DFT results

At the HSE06 level, a (100) slab of tetragonal Bi$_{3}$La (#139) (thickness t = 11.8 Å) (remark: doubtful: it includes the strain energy of another functional's geometry) shows a surface energy of 0.56 J/m^2. According to MS-B86bl, the point defect $\mathrm{Cr_{Mn}}$ in rhombohedral MnBi$_{2}$PdO$_{6}$ (#146) (1 of 4 replaced) (remark: not the ground state; doubtful: it includes the strain energy of another functional's geometry) has a ΔE$_{sub}$ of -0.63 eV. According to r2SCAN, LiRb2As (Cmcm) has an effective mass of electrons of 0.20 m0. At the HSE06 level, Y4ScAg5 (P4/mmm) shows a near-Fermi-level density of states (DOS, window half-width ≈ 0.2 eV) of 0.520 states/eV per atom.